Computed values

Si(111), with one H on each top Si atom, etch step (*Si)3SiBr + Br(g) → (*Si)2SiBr2 + *Si• (Br• breaking the Si-Si back bond), 1.15 nm² cell
functional: r2SCAN+rVV10
remark: this method missed its lab check on barriers; a barrierless path may exist; its electronic state is in doubt; semilocal DFT tends to lower or remove radicals' barriers; the etchant has already bound at the start; the saddle may be that of another motion
activation barrier (from the start of the path): 0.57 eV
overall barrier (largest rise from any state to a later one): 0.57 eV

α-cristobalite SiO2(101) with 2.4 -OSi(CH3)3 nm⁻² and 2.4 OH nm⁻², etch step (*O)Si(CH3)3 + HCl(g) → (*O)SiCl(CH3)2 + CH4(g) (HCl replacing CH3), 1.63 nm² cell
functional: HSE06-D3(BJ)//r2SCAN+rVV10
remark: r2SCAN+rVV10 missed its lab check on barriers
activation barrier (from the adsorbed state): 1.82 eV
transition-state energy (relative to the separated reactants): 1.34 eV
reverse barrier (from the adsorbed products): 2.74 eV
overall barrier (largest rise from any state to a later one, desorption included): 1.82 eV